Simulation summary

Task: estimate the LDA result for Ni3AgSb2Bi [Cm] (+0.75% uniaxial strain along [001]).
Answer: near-Fermi-level density of states (DOS, window half-width ≈ 0.2 eV) 0.452 states/eV per atom

Task: estimate the GGA-PBEsol result for Ag2Cd2InGa [Pm] (+1.2% biaxial strain in the (001) plane).
Answer: near-Fermi-level density of states (DOS, window half-width ≈ 0.2 eV) 0.312 states/eV per atom, E(ε) − E(0) 1.489 meV per atom and mean in-plane stress σ∥ (positive = tensile) 1.040 GPa